{"formula": "Si", "sg": "#227", "case": "ordered alloy formed by replacing 1 out of every 16 Si atoms with Se, cell formula Si₁₅Se, SG F4̄3m, charge 0, tensile axis [111], other σ_ij = 0", "xc": "DFT-PBEsol", "true tensile stress (at 15% tensile strain) [GPa]": 14.7, "true tensile stress (at 17.5% tensile strain) [GPa]": 15.1, "true tensile stress (at 20% tensile strain) [GPa]": 14.7}
{"formula": "AlN", "sg": "#186", "case": "WZ, [101̄0] tension, other σ_ij = 0", "xc": "DFT-r2SCAN", "true tensile stress (at 1% tensile strain) [GPa]": 3.51, "true tensile stress (at 2.5% tensile strain) [GPa]": 8.71, "true tensile stress (at 5% tensile strain) [GPa]": 17.1, "true tensile stress (at 7.5% tensile strain) [GPa]": 25.0, "true tensile stress (at 10% tensile strain) [GPa]": 32.1, "true tensile stress (at 12.5% tensile strain) [GPa]": 38.3}